DFT results

| formula | symmetry | case | functional | remark | result |
|---|---|---|---|---|---|
| clean (111) facet of Cu2O | - | ordered monolayer of the thiol C11H22S (R-SH → RS* + H*, R = undec-10-enyl, H* on a surface anion), 1-molecule cell, 3.23 molecules/nm² | rev-vdW-DF2 | this kind of calculation missed its lab check; such changes were mostly too negative; a non-stoichiometric surface may be more stable; includes a rearrangement of the surface | change in work function on coating (the step in the vacuum level, with no band bending) -1.16 eV |
| gaseous GeClI2⁺ | - | singlet, cation of: chlorodiiodogermyl radical | ωB97X-D3(BJ) | - | harmonic wavenumber (mode 1 of 6 in ascending order) 74 cm-1; harmonic wavenumber (mode 2 of 6 in ascending order) 116 cm-1; harmonic wavenumber (mode 3 of 6 in ascending order) 118 cm-1; harmonic wavenumber (mode 4 of 6 in ascending order) 235 cm-1; harmonic wavenumber (mode 5 of 6 in ascending order) 367 cm-1; harmonic wavenumber (mode 6 of 6 in ascending order) 513 cm-1 |
| H2O2 + In(OH)2(OGa(OH)2(H2O))(H2O) = In(OH)2(OOH)(H2O) + Ga(OH)3(H2O) (aqueous, left to right) | - | 1 mol dm⁻³ in pure water, undissociated forms, no explicit solvent | r2SCAN-D4/SMD//B3LYP-D4 | checked against only a few measurements | Gibbs energy of reaction at 25 °C 47.9 kJ/mol |
| gas-phase dissociative ionization e⁻ + SiMe(OEt)3 → Si(OEt)3 + CH3⁺ + 2 e⁻ | - | - | ωB97M-V//ωB97X-D3(BJ) | not checked against measurements | thermochemical threshold energy at 0 K 13.98 eV |
| gaseous SiH2(CO) | - | name: carbonyldihydridosilicon | binary-encounter-Bethe (BEB) theory on Hartree-Fock orbitals with an ωB97M-V threshold | not checked against measurements | total electron-impact ionization cross section at 70 eV 6.87 Å²; total electron-impact ionization cross section at 100 eV 6.55 Å²; total electron-impact ionization cross section at 200 eV 5.08 Å²; total electron-impact ionization cross section at 500 eV 2.95 Å²; total electron-impact ionization cross section at 1000 eV 1.78 Å² |
| I_Ru in RuAl(100) (Al-terminated, site depth 1.3 Å) | - | - | BEEF-vdW on rescaled rev-vdW-DF2 geometries | the same calculation in rev-vdW-DF2 missed its lab check on pure metals; metastable, as the impurity lies over 1 eV lower away from the site | substitution energy (I taken from gaseous HI minus ½ H2, Ru returned to solid Ru) 4.96 eV; segregation energy (from the like site 4.3 Å deep, negative if this site is favored) 0.91 eV |
| bare (110) face of NiAl | - | F atom (bonded to Ta; one of 3 alike) of intact adsorbed TaF5, adsorbed at a surface density of 1.08 × 10¹⁴ per cm² | r2SCAN ΔSCF on r2SCAN+rVV10 geometries | its lab check passed, but had no case like this | core-level F 1s binding energy (from the Fermi level, calibrated to one measured line) 684.89 eV |
| indium gallium zinc oxide (ZnInGaO4) | R3m, no. 160 | niobium-on-indium substitution, ordered structure, +2 charge state | DFT (PBEsol) | its small supercell probably lowers the symmetry | distance from Nb to O (the 3 nearest O) 1.97 Å; stretching force constant between Nb and O (the 3 nearest O) 8.4 eV/Å²; distance from Nb to O (the 4th to 5th nearest O) 2.07 Å; stretching force constant between Nb and O (the 4th to 5th nearest O) 2.7 eV/Å²; distance from Nb to O (the 6th nearest O) 2.09 Å; stretching force constant between Nb and O (the 6th nearest O) 1.9 eV/Å² |